First-principles data

r²SCAN with semicore states gives an O atom (bonded to 2 In, 1 Ga and 1 Zn at 1.90 to 2.28 Å) (the higher in coupling of 2 such) in a-In–Ga–Zn–O with cation ratio In:Ga:Zn = 3:2:1 (pristine structure from quench run 5) (remark: such values missed their lab check; a learned potential made the glass) an electric quadrupole coupling constant C_Q of the O-17 nucleus of -2.75 MHz.
HISS predicts that interstitial hydrogen near the interface of a HfO2/SiO2 stack on Si0.75Ge0.25(001) strained to the Si lattice (3.7 Å into the Si0.75Ge0.25 from interface 1, the upper (001) face of Si0.75Ge0.25 against SiO2, bonded to 2 Si at charge +1, bonded to 1 Si at charge -1) (remark: one site in one model; shallow levels aren't counted) has an equilibrium charge state with EF = E_VBM of Si0.75Ge0.25 of 1 e and a stable charge q at the Si0.75Ge0.25 conduction-band edge Fermi level position of -1 e.
harmonic transition-state theory on RPBE//rev-vdW-DF2 gives the reaction cyclo[C(CHC)CHCHCHCH]* → cyclo[C(CHC)CCHCHCH]* + H* on Al-terminated Ni2Al3(10-11) a log₁₀ of the forward rate constant kf (s⁻¹) at 200 °C of 0.7, a log₁₀ of the forward rate constant kf (s⁻¹) at 300 °C of 3.0, a log₁₀ of the forward rate constant kf (s⁻¹) at 400 °C of 4.5 and a log10 kb (s⁻¹ per site, unit coverages) at 300 °C of 3.3.
ωB97M-V/SMD//B3LYP-D4 predicts that the breaking of the Ti-O bond in a cluster model of TiO2, Ti(OH)2F-OTi(OH)3, on reaction with H3PO4 in the aqueous phase (3 extra explicit H2O, [etchant] = 1 M, incoming ligand coordinates to the metal first) (remark: this method missed its lab check; includes the metal's uptake of water; the metal may hold too few waters; forms with a further bridge, which can be much lower, were left out) has an electronic energy of the entrance-channel complex relative to the separated-reactant asymptote of -120.1 kJ/mol, an electronic energy of the first transition state (Ti-O bond formation) relative to the separated reactants of -102.6 kJ/mol, a ΔE_elec of Int1 (incoming non-aqua ligand coordinated to the metal, bond not yet cleaved) relative to infinitely separated reactants of -140.6 kJ/mol, an electronic energy of the second transition state (2 hydrogen transfers) with respect to the isolated reactants of -99.0 kJ/mol, an electronic energy ΔE of intermediate 2 measured from the isolated reactants, with the bond retained and a new non-aqua ligand on the metal of -130.7 kJ/mol and an electronic energy of the post-reaction complex with respect to the separated reactants of -106.0 kJ/mol.
r²SCAN+rVV10 gives a W atom (in F5W; bonded to 5 F, and to 2 O of the surface) of the adsorbed product of the step WF6 → WF5* + F* on pristine MgO(100) (θ = 0.71 nm⁻²) (remark: the product may have lower forms) a minimum W–F bond length of 1.87 angstrom, a max. W-F bond distance of 2.02 angstrom, a shortest W–O bond length to the surface of 1.73 angstrom, a length of the longest bond from tungsten to surface oxygen of 2.24 angstrom and a height along the surface normal, measured from the adsorbate-free slab's topmost heavy atom of 2.5 angstrom.
PBEsol on HSE06 geometries predicts that a Nb_{Hf}-Ba_{Hf} pair in m-HfO2 (charge 0, spin 1/2, about C1 symmetry, nucleus: O with 3 Hf at 2.05 to 2.12 Å, 2.66 Å from the atom with the most spin) (remark: this charge is never the stable one) has a ¹⁷O A_iso of -4.83 MHz, a ¹⁷O anisotropic hfi parameter (A∥ − a)/2 of -5.45 MHz, a nuclear quadrupole coupling constant of ¹⁷O of -0.46 MHz and a ∫(ρ↑ − ρ↓) dV over the atom's Voronoi cell of 0.034 electrons.
r²SCAN predicts that an In atom (neighbours O at 2.00, 2.03, 2.06 and 2.09 Å; nearest metal Ga at 3.23 Å; 2.26 Å from the defect) at an O vacancy (charge +2; the missing O was bonded to 3 In and 1 Ga; nearest metals In at 2.3 Å, Ga at 2.4 Å, In at 2.6 Å, In at 2.8 Å and In at 3.8 Å) in amorphous indium gallium oxide with an atomic In:Ga ratio of 1:1 (remark: not checked against measurements; a learned potential made the glass; without the cell's charged background, about 0.2 eV higher per unit of positive charge; with the core hole its sign may differ) has an initial-state ΔBE(In 1s) vs. the In mean in the defect-free film of 0.57 eV and an In 1s binding energy shift in the initial-state approximation, relative to the same atom without the defect of 0.48 eV.
rev-vdW-DF2 gives an ordered monolayer of the amine C12H27N (R-NH2 → RNH2*, R = dodecyl) on bare CoSi2(111), ending in a Si-Co-Si trilayer (coverage 5.47 molecules nm⁻², 2 per surface cell) (remark: this kind of calculation missed its lab check; such tilts were far too large; not every molecule is bonded to the surface) an average tail tilt angle from the surface normal of 37 deg.